HSE gives an adatom of H on free-standing monolayer 1T-PtS2 (remark: such sites, shapes and spins missed their lab check) an overall spin moment when the charge is +1 of 0.0 Bohr magnetons, a nearest-neighbor H–S distance in charge state +1 of 1.35 Å, a H height above the top atomic layer in charge state +1 of 1.27 Å, a Bader partial charge on the H atom, cell charge +1 of 0.09 e, an overall spin moment when the charge is 0 of 1 Bohr magnetons and a nearest-neighbor H–S distance in charge state 0 of 1.36 Å.
HSE gives N on Se's site beside N on Se's site in the same plane in free-standing monolayer 2H-WSe2 (remark: such sites, shapes and spins missed their lab check) an overall spin moment when the charge is 0 of 0.0 Bohr magnetons, an overall spin moment when the charge is -1 of 1 Bohr magnetons and an overall spin moment when the charge is -2 of 0.0 Bohr magnetons.
HSE gives an Si2=N• dangling bond near the Si₃N₄/polar GaN interfaces (3.4 Å deep in a-Si₃N₄ on N-face GaN (0001̄), interface 2) (remark: one site in one model) a total spin magnetisation in charge state -1 of 0.00 Bohr magnetons, a closest-neighbor bond length of the N atom, to Si, charge state -1 of 1.638 Å and a partial charge of the nitrogen atom from intrinsic atomic orbitals, charge state -1 of -1.19 e.
HSE predicts that a substitutional carbon defect (C_Si) near the SiO₂-on-SiC interface (4H polytype, (11̄00) plane) (in 4H-SiC, 2.0 Å from interface 1, site coordinated by 4 C) (remark: one site in one model) has a total spin magnetisation in charge state 0 of 0.00 Bohr magnetons, a nearest-neighbor distance of the C atom, to C, charge state 0 of 1.656 Å and a partial charge of the carbon atom from intrinsic atomic orbitals, charge state 0 of 0.10 e.
HSE gives near-interface oxygen vacancy in a-Al₂O₃/a-InGaZnO₄ (distance to interface 1 = 0.2 Å, in a-InGaZnO₄, nearest neighbors 1 × Al, 1 × Ga, 1 × Zn) (remark: one site in one model) a total spin magnetisation in charge state +1 of 1 Bohr magnetons, a shortest Ga-Al internuclear distance across the vacancy with the defect in charge state +1 of 3.01 Å and a largest atomic Hirshfeld spin population, on Ga, charge state +1 of 0.39 Bohr magnetons.
HSE gives a Si dangling bond (backed by three Si) with added H near the interface of HfO2/SiO2 on Si(001) (model 2) (at a depth of 0.8 Å in Si, measured from interface 1 between its upper (001) face and SiO₂) (remark: one site in one model) a total spin magnetisation in charge state 0 of 0.00 Bohr magnetons.
HSE predicts that V_O with 2 added H near the a-SiO₂/a-InGaZnO₄ interface (0.3 Å from interface 1 on the amorphous SiO₂ side) (remark: one site in one model) has a total spin magnetisation in charge state +2 of 0.00 Bohr magnetons.
HSE predicts that a Ga dangling bond (backed by three N) with added OH near the interface of SiO2 on the polar faces of GaN (depth 0.7 Å in the GaN, Ga-polar (0001) face against SiO₂, interface 1) (remark: one site in one model; the passivant also bonds to other atoms) has a total spin magnetisation in charge state 0 of 0.00 Bohr magnetons.